Simulation summary

Si vacancy with added H near the interface of HfO2/SiO2 on Si(001), 3.0 Å below the upper SiO₂/Si(001) interface (interface 1), in the Si
functional: r2SCAN
remark: one site in one model; this method missed its lab check
silicon-hydrogen bond length, charge state 0: 1.487 Å
Si-H stretch harmonic vibrational frequency in the 0 charge state: 2158 1/cm
anharmonic Si-H stretch LVM frequency, charge state 0: 2065 1/cm
harmonic Si-D stretch wavenumber at charge state 0: 1553 1/cm
anharmonic Si-D LVM wavenumber, q = 0: 1505 1/cm

amorphous Ga-Zn oxide (Ga:Zn = 1:2), O atom (bonded to 1 Ga and 2 Zn at 1.82 to 1.94 Å), defect-free, quenched sample 6
functional: HSE06 on r2SCAN geometries
remark: such values missed their lab check; a learned potential made the glass
¹⁷O QCC (C_Q): 4.86 MHz

H-passivated Si(100)-(2×1), each dimer atom bonded to one H, reaction Si-H* + NiCp2 → Si-Ni(C5H5)* + CpH (ligand exchange on a hydrogen-ended surface), 1.18 nm² surface cell
functional: HSE06-D3(BJ)//r2SCAN+rVV10
remark: not checked against measurements; a spin crossing wasn't calculated; its electronic state is in doubt
E_a from the adsorbed state: 1.20 eV
relative energy of the transition state (zero = separated reactants): 0.60 eV
reverse activation barrier, largest minimum-to-saddle rise: 0.27 eV

cleavage of AlI₃* into AlI₂* and I* on the (111) face of Al/Sc-terminated Al₃Sc predosed with 2.5 acac per square nanometre, 2.03 nm² cell, acac: acetylacetonate
functional: harmonic transition-state theory on r2SCAN+rVV10//rev-vdW-DF2
remark: the same calculation in rev-vdW-DF2 missed its lab check on clean surfaces' barriers; the layer rearranges into a higher form than its reference, and a lower one may exist; an adsorbed state may be short-lived; may be too fast, as any rise to the separated fragments isn't counted
log10 of the forward rate constant in s⁻¹ at 200 °C: 11.7
log10 of the forward rate constant in s⁻¹ at 300 °C: 11.7
log10 of the forward rate constant in s⁻¹ at 400 °C: 11.8